First-principles data

Calculations on Cu_Ag in SrAg2GaGe (I4mm) (1/10 substitution) with DFT-r2SCAN yield an electronic DOS in a window of about ±0.4 eV centered on the Fermi energy of 0.378 states/eV per atom. Calculations on V3S2 (I4/mmm) with PBEsol+DMFT yield a maximum PM-phase persistent d-shell moment of 0.191 μB, a max. instantaneous d moment of 1.848 μB and a mass enhancement m*/m of 1.264. Calculations on Si_Sn in MgAg2SnTe4 (I-4) (1/5 substitution) with DFT-r2SCAN yield an energy of substitution of 0.4 eV. With DSH, we obtain for N_O (4-fold site) in ScHf2NbO8 (C2) (1/16 substitution) (remark: doubtful) a computed width of the largest electronic gap close to EF of 2.873 eV. With DFT-PBEsol, we obtain for a (100) slab of WV2IrO8 (Imm2) (9.8 Å thick) a surface formation energy of 1.0 J/m2. With DFT-HSE06, we obtain for a (001) slab of Ta5Ru6Ni (Immm) (6.4 Å thick) a work function Φ of 4.9 eV. Calculations on CSiO4 (P2_1) with DFT-HSE06 yield a computed width of the largest electronic gap close to EF of 8.517 eV and a computed gap between the highest occupied and lowest unoccupied levels of 8.517 eV. Calculations on ordered Mg0.5Cd0.25Hg0.25Se (Cm) with N12 yield an atomic volume of 27 Å³ per atom. Calculations on AuAgIn (P3m1) with r2SCAN+SOC (remark: doubtful) yield an electronic DOS in a window of about ±0.4 eV centered on the Fermi energy of 0.280 states/eV per atom. Calculations on MgPb7Se4S4 (Cm) with DFT-r2SCAN yield an average electron effective mass of 0.21 m₀. Calculations on Pb_Zr in ZrTi2N3 (P-3m1) (1/8 substitution) with mBEEF yield an electronic DOS in a window of about ±0.4 eV centered on the Fermi energy of 0.386 states/eV per atom. With r2SCAN+rVV10, we obtain for Te_Ge in orthorhombic copper germanate (1/6 substitution) (remark: not the ground state; doubtful) an energy of substitution of 3.8 eV.